DFT results

Compound  Space group  Case  Functional  Remark  Result
gaseous TiMeF  -  name: fluoro(methyl)titanium  B2GP-PLYP-D3(BJ)//ωB97X-D3(BJ)  not checked against measurements; spin-contaminated  vertical electron affinity 0.54 eV; adiabatic electron affinity 0.58 eV; anion vertical detachment energy 0.59 eV
dipalladium silicide  P-62m, #189  Pd-rich by 0.2 at.%  PBEsol + transition-state theory with r2SCAN vibrations  the same calculation in r2SCAN missed its lab check on diffusion in compounds; the vibrations may not be converged with the k-points; the crystal distorts easily, so it may depend on the cell; may be far off, as the crystal is nearly unstable; a lower path may exist  log10 of the net-transport (not tracer) diffusivity of Si in cm²/s at 100 °C (along c) -13.2; log10 of the net-transport (not tracer) diffusivity of Si in cm²/s at 300 °C (along c) -10.0; log10 of the net-transport (not tracer) diffusivity of Si in cm²/s at 400 °C (along c) -9.1
free-standing (001) slab of polar orthorhombic (Pca21) HfO2 with 6 cation layers  -  polar axis along c, uptake of 1 H2O per face per 26 Å² cell, face polarity as cut  one-shot HSE06 on r2SCAN+rVV10 orbitals and geometries  not checked against measurements; the film left that phase as it relaxed, and what it became depends on the search  excess energy per surface area (mean of both faces, relative to the crystal and free H2O at 0 K) 0.685 J/m²; energy relative to the bulk monoclinic (P21/c) phase and free H2O at 0 K 258.6 meV per cation
low-density amorphous InGaZnO4 (5.24 g/cm³)  -  O atom (bonded to 1 Ga and 3 Zn; 3.51 Å from the defect) at interstitial H (charge +1; as a hydroxyl; nearest metals In at 2.6 Å, Zn at 2.7 Å, Zn at 2.7 Å, Zn at 2.7 Å and Ga at 3.3 Å)  DFT-r2SCAN  such values missed their lab check; a learned potential made the glass  quadrupole coupling C_Q of ¹⁷O 1.62 MHz; field-gradient asymmetry η 0.34
the gas-phase reaction Rh(hfac)(CO)2 → Rh(CO)2 + hfac  -  hfac: hexafluoroacetylacetonate  r2SCAN-D4//PBE0-D3(BJ)  not checked against measurements  reaction enthalpy at 298 K 435.8 kJ/mol
polar orthorhombic (Pca21) ZrO2 with N on 3.12% of the anion sites and compensating vacancies on 1.56% of the O sites  -  (111) film at -2% biaxial strain, Zr32O61N2 cell  DFT (LDA)  not checked against measurements  calculated band gap (counting any defect levels) 3.33 eV
amorphous Ga2O3  -  Ga atom (bonded to 5 O; 3.92 Å from the defect) at interstitial H (charge -1; as a hydroxyl; nearest metals Ga at 2.4 Å, Ga at 2.5 Å, Ga at 2.5 Å, Ga at 2.6 Å and Ga at 2.9 Å)  LAK on r2SCAN geometries  such values missed their lab check; a learned potential made the glass; metals trap two of the electrons, and in HSE06 such forms are almost never as stable as charge +1; the sign means little, as η is near 1  quadrupole coupling C_Q of ⁷¹Ga -14.3 MHz
gaseous CH3CHCHCCH  -  10 Pa in 100 Pa N2  unimolecular rate theory on PBE0-D3(BJ)  the same calculation in ωB97M-V missed its lab check on main-group rates; faster routes may be missing  log10 of an upper bound on the total one-step unimolecular decomposition rate in s⁻¹ (100 °C) -29.6; log10 of an upper bound on the total one-step unimolecular decomposition rate in s⁻¹ (200 °C) -19.8; log10 of an upper bound on the total one-step unimolecular decomposition rate in s⁻¹ (300 °C) -13.4; log10 of an upper bound on the total one-step unimolecular decomposition rate in s⁻¹ (400 °C) -8.9; temperature at which an upper bound on the total one-step unimolecular decomposition rate reaches 0.01 s⁻¹ 645 °C
SiF2CH3 adsorbate on Si-terminated RhSi(011) with the MnP structure (lattice axes b < a < c)  -  -  RPBE//rev-vdW-DF2  the same calculation in rev-vdW-DF2 missed its lab check  formation energy (against CH4(g), SiH4(g), HF(g) and H2(g)) -2.18 eV
one W atom on free-standing pristine monolayer 1T-TiS2  -  -  r2SCAN+rVV10  this method missed its lab check; a lower state that displaces an atom of the sheet isn't counted  binding energy (at its deepest site, against the free atom, positive if bound) 5.41 eV; energy relative to bulk W (at its deepest site) 2.94 eV
α-quartz SiO2  P3221  P on Si's site next to P on Si's site, charge +1, spin 1/2, about C1 symmetry, nucleus: Si with 4 O at 1.60 to 1.64 Å, 3.01 Å from the atom with the most spin  r2SCAN on HSE06 geometries  this charge is never the stable one  net spin on the atom (in its Voronoi cell) 0.003 electrons
amorphous In-Ga-Zn oxide (In:Ga:Zn = 1:2:1)  -  Zn atom (bonded to 4 O at 1.91 to 2.20 Å), defect-free, quenched sample 2  r2SCAN with semicore states  such values missed their lab check; a learned potential made the glass  quadrupole coupling C_Q of ⁶⁷Zn 28.9 MHz